transition-state theory on rev-vdW-DF2//r2SCAN+rVV10 predicts that ZrCl4 adsorbed on a full inhibitor layer of butanethiol (bound by BuSH + OH* → C4H9S* + H2O; 3.3 per nm²), less one molecule per cell, on OH-terminated amorphous HfO2 (6.7 OH nm⁻²) (1.19 nm² supercell, gas pressure 10 Pa) (remark: not checked against measurements; one patch of a glass that a learned potential made; with estimated vibrations) has a log10 of the equilibrium site occupancy (fraction of sites) by the intact molecule at 250 °C, neglecting reactions of -0.7.

transition-state theory on rev-vdW-DF2//r2SCAN+rVV10 predicts that H2 adsorbed on a full inhibitor layer of benzotriazole (bound by benzotriazole → C6H4N3* + ½ H2; 5.0 per nm²) on clean TiN(100) (1.78 nm² supercell, gas pressure 10 Pa) (remark: r2SCAN+rVV10 missed its lab check on layers' densities and losses) has a log10 of the equilibrium site occupancy (fraction of sites) by the intact molecule at 250 °C, neglecting reactions of -9.4.